DFT results

Calculations on V5Mo (No. 164) (biaxially strained by +2.4% in the (0001) plane) with r2SCAN+D3(BJ)-ATM yield a density of states within about 0.2 eV of the Fermi level of 1.300 states/eV per atom and a mean in-plane stress, positive in tension of 2.442 GPa.